DFT results

With PBE0, we obtain for Mg2SO (space group Cmmm) (+1.8% shear strain between [010] and [100]) a calculated Eg^dir of 3.996 eV.

With DFT-LDA, we obtain for GeSiS2Se2 (space group C2) (remark: doubtful) a direction-averaged hole mass mh (harmonic mean) of 0.990 m_0.

Calculations on CaSrSi (space group F-43m) with PET-MAD-S 1.6+D3(BJ) (machine-learned potential) yield a lowest zone-centre optic mode frequency (negative when imaginary) of 159.2 cm^-1, an orientation-averaged phonon thermal conductivity at room temperature of 6.462 W/(m K) and an average lattice thermal conductivity of the isotopically pure crystal at room temperature of 6.514 W/(m K).

Calculations on MnAl3 (space group Pm-3m) (at 12 GPa) with r²SCAN yield an atomic volume of 13.0 A^3/atom.

Calculations on CsKBe2Br6 (space group Cm) (+1.5% biaxial strain in the (100) plane) with HSE yield a calculated Eg^dir of 5.712 eV.

With r²SCAN, we obtain for InGaAl6N8 (space group P3m1) (remark: without LO-TO splitting) a highest optical phonon frequency at Γ of 877 cm^-1.

Calculations on TaNb3Ni2 (space group Fmm2) with DFT-LDA (remark: doubtful: it includes the strain energy of another functional's geometry) yield an energy relative to the composition-weighted average of Ta2Ni and Nb2Ni in their I4/mcm forms of 0.555 meV per atom.

Calculations on Zr3S4Te2 (space group P-3m1) (at 3 GPa) with rVV10 yield an average DOS within approximately ±0.2 eV of the Fermi level of 0.282 states/eV per atom.

Calculations on BaSr3SbBr5 (space group Imm2) (-2.4% biaxial strain in the (010) plane, other dimensions held) with DFT-LDA yield a calculated Eg^dir of 1.076 eV.

Calculations on Ca4Au (space group Pm-3m) with DFT-LDA (remark: doubtful: it includes the strain energy of another functional's geometry) yield a formation energy from the elements of -0.28 eV/atom.

With optPBE-vdW, we obtain for ZrTiZnN (space group P2/m) an average DOS within approximately ±0.4 eV of the Fermi level of 0.583 states/eV per atom and an energy relative to the composition-weighted average of Ti2ZnN and Zr2ZnN in their R-3m forms of 51.54 meV per atom.

With HSE, we obtain for RbClF2 (space group R-3m) a calculated VBM–CBM gap of 5.33 eV.

Calculations on LaTiTaO6 (space group P-31c) (-0.5% biaxial strain in the (0001) plane) with r²SCAN yield a static dielectric constant of 31.2. In experiments on unstrained LaTiTaO6 (aeschynite, Pnma), the static permittivity is 24.4 (ceramic, at microwave frequency).

With optB86b-vdW, we obtain for Ag3SO4F (space group P-43m) an atomic volume of 13.9 A^3/atom.

Calculations on Cd3S2Te (space group Imm2) with HSE yield a lattice parameter a of 4.319 Å, a lattice parameter b of 12.97 Å, a unit-cell parameter c of 6.090 Å, a calculated density of 5.149 g/cm³, an average nearest-neighbor distance ⟨dNN⟩ of 2.595 Å and a Cd–neighbour distance averaged over the 4 closest atoms of 2.649 Å.

With r²SCAN, we obtain for Nb4CP2N (space group P-3m1) a resistivity ρ at 300 K of 54.7 μΩ cm.